compound	space group	case	theory	remark	result
standard-density a-SiO₂ network prepared by the bond-switch technique	-	one NO molecule, at one cell's bottleneck, in a ring of 7 Si and 7 O atoms, centred 2.37 Å from the nearest atom of the undisturbed glass, closest contact N to O 2.50 Å	r²SCAN+rVV10	not checked against measurements; the glass is a bond-switching model; the search can miss sites where the gas takes an electron or reacts; one of the path's saddles is unconfirmed, so the barrier may be too low	permeation activation energy EP (maximum along the most favorable pathway through the glass, measured from the free gas) 0.27 eV; migration energy Em (deepest site to the peak of the lowest-barrier path across the glass) 0.65 eV; zero-point energy correction to the permeation barrier 0.05 eV
monoclinic HfO2	P21/c	Ti on Hf's site next to interstitial N, net spin 1 μB at charge +2 and 0 μB at charge +1	r2SCAN	-	configuration coordinate displacement ΔQ for the +2/+1 transition 3.25 amu^½ Å; maximum ionic displacement between the +2 and +1 charge states 0.48 Å